DFT results

At the DFT-r2SCAN level, EuAuIn (Pnma) shows a C11 of 90.0 GPa, a C12 of 36.4 GPa, a C13 of 45.9 GPa, a C22 of 103 GPa, a C23 of 62.1 GPa and a C33 of 89.4 GPa. According to DFT-r2SCAN, Ba2InGa3 (Cm) has a C11 of 84.1 GPa, a C12 of 22.4 GPa, a C13 of 11.7 GPa, a C22 of 66.9 GPa, a C23 of 19.0 GPa and a C33 of 79.8 GPa. According to r2SCAN+U, Sr5Fe4MoO15 (C2/m) has a C44 of 63.0 GPa, a C55 of 93.2 GPa, a C66 of 95.9 GPa, a C15 of 12.7 GPa, a C25 of -7.2 GPa and a C35 of -4.7 GPa. At the r2SCAN+U level, MgNb4VO12 (P1) shows a C45 of -1.0 GPa, a C46 of 5.5 GPa and a C56 of -9.7 GPa.